Ta3Si2N6 (space group P63/mmc) | r²SCAN, with independent particles | film k at 248 nm: 1.28 | film refractive index at 248 nm: 2.74
wulfenite (PbMoO4) (space group I41/a) | r²SCAN+U with the gap of HSE06, with independent particles | film k at 248 nm: 0.64 | film refractive index at 248 nm: 2.88
AgCd2Te2I (space group Cmc21) | r²SCAN with the gap of HSE06, with independent particles | film k at 248 nm: 1.54 | film refractive index at 248 nm: 2.31
SrMgPF (space group P4/nmm) | r²SCAN with the gap of HSE06, with independent particles | film k at 248 nm: 1.99 | film refractive index at 248 nm: 2.87
Cs2Zn3Te4 (space group Ibam) | r²SCAN with the gap of HSE06, with independent particles | film k at 248 nm: 1.71 | film refractive index at 248 nm: 2.63
Cu2Li4Te2Se (space group P-3m1) | r²SCAN+D4 with the gap of HSE06, with independent particles | film k at 248 nm: 1.43 | film refractive index at 248 nm: 2.76
MgCa5Sr4Te10 (space group R-3m) | r²SCAN with the gap of HSE06, with independent particles | film k at 248 nm: 1.61 | film refractive index at 248 nm: 2.82
AlCo2Cu3O6 (space group P63/mcm) | r²SCAN+U with the gap of HSE06, with independent particles | film k at 248 nm: 1.75 | film refractive index at 248 nm: 2.71
Pt5P5HS5Cl2 (space group Cc) | r²SCAN with the gap of HSE06, with independent particles | film k at 248 nm: 1.64 | film refractive index at 248 nm: 2.78
Ag2Cd2GaAlTe3Se3 (space group P1) | r²SCAN with the gap of HSE06, with independent particles | film k at 248 nm: 1.60 | film refractive index at 248 nm: 2.82
lead palladium oxide (space group Imma) | r²SCAN, with independent particles | film k at 248 nm: 2.05 | film refractive index at 248 nm: 2.55
LaAgO3 (space group R-3c) | r²SCAN, with independent particles | film k at 248 nm: 0.28 | film refractive index at 248 nm: 1.76
TlAsO2 (space group Pbcm) | r²SCAN with the gap of HSE06, with independent particles | film k at 248 nm: 1.14 | film refractive index at 248 nm: 2.92
MgNiPdO4 (space group P2/m) | r²SCAN+U with the gap of HSE06, with independent particles | film k at 248 nm: 1.36 | film refractive index at 248 nm: 2.95
IrOs3Ba2B4 (space group P-4m2) | r²SCAN, with independent particles | film k at 248 nm: 1.69 | film refractive index at 248 nm: 2.63
AuSiP (space group R3m) | r²SCAN with the gap of HSE06, with independent particles | film k at 248 nm: 2.53 | film refractive index at 248 nm: 3.07